DFT results

At the r2SCAN meta-GGA level, CdAl2SeS3 [P1, no. 1] shows a mean Bader basin volume (Cd) of 20.3 Å³, a mean Bader basin volume (Al) of 5.5 Å³, a mean Bader basin volume (Se) of 36.0 Å³ and a mean Bader basin volume (S) of 32.6 Å³.